Computed values

| Crystal | System | Theory | Remark | Result |
|---|---|---|---|---|
| V_O with added H near the a-Al2O3/a-In3GaZn2O8 interface | 1.3 Å into the amorphous In3GaZn2O8 from interface 1 | r2SCAN meta-GGA | one site in one model; a metastable level in HSE06; the glass itself may hold the carrier; the passivant doesn't stay bonded at the defect; the same calculation in HSE06 missed its lab check | defect level (+2/+1) above EV of a-In3GaZn2O8 1.02 eV |
| V_O near the a-HfO2/a-In3GaZn2O8 interface | 1.6 Å into the amorphous In3GaZn2O8 from interface 2, at a site bonded to 1 Hf + 2 In + 1 Zn | HISS | one site in one model; one charge is only metastable; the glass itself may hold the carrier; includes a wider rearrangement of the stack; a lower structure may be missing; the same calculation in HSE06 missed its lab check | defect level (+2/0) above EV of a-In3GaZn2O8 3.77 eV |